{"compound": "cubic LuNiSb(110) with a WC-type MoP(10-11) overlayer", "method": "r²SCAN+rVV10", "minimum atom–atom distance between film and substrate [Å]": 2.21, "dipole potential step across the interface [eV]": 0.528}
{"compound": "P63/mmc ZrNi3(10-10) on P4/nmm BaZrN2(001)", "method": "r²SCAN+rVV10 with HSE06 band edges", "remark": "this method failed a lab check: a barrier's change between two metals on one substrate", "ΦBn [eV]": 0.0818, "ΦBp [eV]": 1.90}
{"compound": "orthorhombic InVO4(011) contacted by fcc Al(100)", "method": "r²SCAN+rVV10 with HSE06 band edges", "remark": "this method failed a lab check: a barrier's change between two metals on one substrate", "ΦBn [eV]": 0.690, "ΦBp [eV]": 3.96}
{"compound": "rhombohedral InSe(0001) contacted by hexagonal Mg(0001)", "method": "r²SCAN+rVV10 with HSE06 band edges", "remark": "this method failed a lab check: a barrier's change between two metals on one substrate", "ΦBn [eV]": -0.304, "ΦBp [eV]": 1.43}
{"compound": "Fm-3m MgO(100) on P42/mnm CoF2(110)", "method": "r²SCAN+rVV10 with HSE06 band edges", "band offset VBM(MgO) − VBM(CoF2) [eV]": -0.201, "band offset CBM(MgO) − CBM(CoF2) [eV]": 1.52}
{"compound": "P21/m HfSe3(10-1) on F-43m CdS(110)", "method": "r²SCAN+rVV10 with HSE06 band edges", "band offset VBM(HfSe3) − VBM(CdS) [eV]": 1.36, "band offset CBM(HfSe3) − CBM(CdS) [eV]": 0.0765}
{"compound": "P63/mmc Ta2AlC(0001) on F-43m ZnS(110)", "method": "r²SCAN+rVV10", "remark": "this method failed a lab check: work of separation", "separation work [J m-2]": 2.71}
{"compound": "monolayer MoTe2 on TiN(110)", "method": "r²SCAN+rVV10", "unrelaxed work of adhesion [J m-2]": 1.15, "interfacial separation d_int [Å]": 2.63, "contact work function [eV]": 3.07, "vacuum level with the sheet relative to that without it [eV]": 0.958}
{"compound": "cubic Si(110) with a cubic SnTe(110) overlayer", "method": "r²SCAN+rVV10", "separation work [J m-2]": 1.33, "minimum atom–atom distance between film and substrate [Å]": 2.57, "dipole potential step across the interface [eV]": -0.553}
{"compound": "Ba3Pt/a-ZrO2", "method": "r²SCAN with HSE06 band edges", "remark": "a learned potential made the glass; doubtful", "ΦBp [eV]": 4.37}
{"compound": "Al(111) on LiF(110) (rock salt structure)", "method": "r²SCAN+rVV10", "remark": "this method failed a lab check: a work of adhesion's change between two substrates", "ideal work of separation (W_sep) [J m-2]": 0.410, "work of adhesion (capped at twice the metal surface energy) [J m-2]": 0.414, "Young–Dupré contact angle [degrees]": 127}
{"compound": "YOBr on BiOI", "method": "HSE06 with r²SCAN's spin-orbit shift", "calculated bandgap of BiOI [eV]": 2.01, "calculated bandgap of YOBr [eV]": 5.89}
{"compound": "anti-Ruddlesden-Popper Ca4P2O(110) contacted by fcc Ag(110), coincidence cell 3", "method": "r²SCAN+rVV10 with HSE06 band edges", "remark": "this method failed a lab check: a barrier's change between two metals on one substrate", "ΦBn [eV]": 1.06, "ΦBp [eV]": 0.978}
{"compound": "monoclinic Ca2(O2)F2", "space_group": "C2/m", "method": "r²SCAN+rVV10", "bulk modulus B0 [GPa]": 98}
{"compound": "Ge/Si1−xGex (x = 0.21875) heterostructure, (001) orientation, at the in-plane lattice constant of Si0.125Ge0.875", "method": "HSE06+SOC", "band offset CBM(Si0.78125Ge0.21875) − CBM(Ge) [eV]": -0.571, "band offset VBM(Ge) − VBM(Si0.78125Ge0.21875) [eV]": 0.484, "calculated bandgap of Ge [eV]": 0.707, "calculated bandgap of Si0.78125Ge0.21875 [eV]": 0.620}
{"compound": "Fd-3m PrPt2(111) on Fm-3m Cu(111), fit 3", "method": "r²SCAN+rVV10", "separation work [J m-2]": 2.85, "minimum atom–atom distance between film and substrate [Å]": 2.43, "contact potential difference (CPD) [eV]": -0.933}
{"compound": "orthorhombic Ba5Sb4(201) on a X1-La2SiO5(010) substrate", "method": "r²SCAN+rVV10 with HSE06 band edges", "band offset VBM(Ba5Sb4) − VBM(La2SiO5) [eV]": 3.62, "band offset CBM(Ba5Sb4) − CBM(La2SiO5) [eV]": -1.91}
{"compound": "Pm-3m ScAl3(111) on I-42m Cu2CdSnS4(103), fit 3", "method": "r²SCAN+rVV10 with HSE06 band edges", "remark": "this method failed a lab check: a barrier's change between two metals on one substrate", "ΦBn [eV]": 0.507, "ΦBp [eV]": 0.563}
{"compound": "I4/mcm Fe2B(101) on P63/mmc Zr(10-10)", "method": "r²SCAN+rVV10", "separation work [J m-2]": 4.28, "minimum atom–atom distance between film and substrate [Å]": 2.40, "contact potential difference (CPD) [eV]": 0.378}
{"compound": "ferroelectric orthorhombic ZrO2(100) contacted by fcc Cu(100)", "method": "r²SCAN+rVV10 with HSE06 band edges", "remark": "this method failed a lab check: a barrier's change between two metals on one substrate", "ΦBn [eV]": 1.34, "ΦBp [eV]": 4.16, "measured": "Cu on ZrO2: Schottky barrier for electrons 3.25 eV (ALD film on (100) Si, internal photoemission)"}
{"compound": "monoclinic CuAl(001) with a L21 Co2MnAl(100) overlayer", "method": "r²SCAN+rVV10", "separation work [J m-2]": 4.81, "minimum atom–atom distance between film and substrate [Å]": 2.32, "contact potential difference (CPD) [eV]": 0.360}
{"compound": "cubic BaO(100) with a cubic Ba2MgWO6(100) overlayer", "method": "r²SCAN+rVV10", "separation work [J m-2]": 2.72, "minimum atom–atom distance between film and substrate [Å]": 1.99, "dipole potential step across the interface [eV]": 2.46}
{"compound": "cubic GaP(100) with a tetragonal TiAl(001) overlayer, coincidence cell 2", "method": "r²SCAN+rVV10", "minimum atom–atom distance between film and substrate [Å]": 2.44, "dipole potential step across the interface [eV]": -1.54}
{"compound": "Fd-3m La2Hf2O7(110) on R-3m RbLaSe2(0001)", "method": "r²SCAN+rVV10", "separation work [J m-2]": 0.512, "minimum atom–atom distance between film and substrate [Å]": 2.72, "dipole potential step across the interface [eV]": 1.55}
{"compound": "monoclinic YTaO4(001) with a cubic ZrB12(100) overlayer", "method": "r²SCAN+rVV10", "remark": "this method failed a lab check: work of separation", "separation work [J m-2]": 1.80}
{"compound": "I4/mmm Ba4As2O(001) on I-42d SiO2(001), fit 3", "method": "r²SCAN+rVV10", "minimum atom–atom distance between film and substrate [Å]": 2.30, "dipole potential step across the interface [eV]": -2.35}
{"compound": "fcc Cu(111) with a cubic Ca(111) overlayer", "method": "r²SCAN+rVV10", "separation work [J m-2]": 2.32, "minimum atom–atom distance between film and substrate [Å]": 2.71, "contact potential difference (CPD) [eV]": -1.74}
{"compound": "orthorhombic RuP2(010) with a cubic SiGe(110) overlayer", "method": "r²SCAN+rVV10", "separation work [J m-2]": 1.83, "minimum atom–atom distance between film and substrate [Å]": 2.24, "dipole potential step across the interface [eV]": -0.640}
{"compound": "C2/m NbAs2(20-1) on F-43m CdTe(100), fit 2", "method": "r²SCAN+rVV10", "remark": "this method failed a lab check: work of separation", "separation work [J m-2]": 0.440}
{"compound": "AlP1−xSbx (x = 0.875)/GaSb heterostructure, (110) orientation, at the in-plane lattice constant of InAs", "method": "HSE06+SOC", "band offset CBM(GaSb) − CBM(AlP0.125Sb0.875) [eV]": -0.277, "band offset VBM(AlP0.125Sb0.875) − VBM(GaSb) [eV]": -0.548, "calculated bandgap of AlP0.125Sb0.875 [eV]": 1.44, "calculated bandgap of GaSb [eV]": 0.619}
{"compound": "orthorhombic BaPdS2(110) on a rhombohedral GeSb2Te4(0001) substrate", "method": "r²SCAN+rVV10 with HSE06 band edges", "band offset VBM(BaPdS2) − VBM(GeSb2Te4) [eV]": -0.389, "band offset CBM(BaPdS2) − CBM(GeSb2Te4) [eV]": 0.586}
{"compound": "MoSSe/PdSe2 heterobilayer", "method": "r²SCAN+rVV10 with HSE06 band edges", "band offset CBM(MoSSe) − CBM(PdSe2) [eV]": 0.0488}